DFT results

Compound & Symmetry & Functional & Bulk modulus B [GPa] \\
\hline
intermetallic CaNiZn4 & P-6m2, #187 & SevenNet-0 (machine-learned potential) & 66 \\
strontium tungsten sulfide (SrWS4) & I41/a, #88 & PET-OMat-S (machine-learned potential) & 31 \\
Ga6Se5S & P3m1, #156 & PET-OMAD-S+D3(BJ) (machine-learned potential) & 39 \\
ordered Zn0.25Cd0.75P2 & P1, #1 & SevenNet-0 (machine-learned potential) & 45 \\
MnCrAl & P4/nmm & r²SCAN & 210 \\
In3Ga3Sb2As4 & Cm, #8 & PET-MAD-S 1.6 (machine-learned potential) & 53 \\
CaAsH & P21/m, #11 & GGA-PBEsol & 42 \\
intermetallic Ta2W3Ru2 & R-3m, #166 & GGA-PBEsol & 289 \\
SnPbSi2O8 & Cmm2, #35 & GGA-PBEsol & 208 \\
nickel zinc germanide (Ni3Zn3Ge) & R-3m, #166 & HSE & 135 \\
ordered AlP0.8As0.2 & Imm2, #44 & GFN1-xTB (tight binding) & 69 \\
barium platinum oxide (Ba3PtO4) & I4/mmm, #139 & GGA-PBEsol & 94 \\
intermetallic Ta3Ni2 & I4/mmm, #139 & GGA-PBEsol & 222 \\
ZrPdGeSi & Pmn21, #31 & PET-MAD-S 1.6 (machine-learned potential) & 131 \\
W4Si3Ge & C2/m & PET-MAD-S 1.6 (machine-learned potential) & 183 \\
Pd4Al3In5 & P-43m & r²SCAN & 100 \\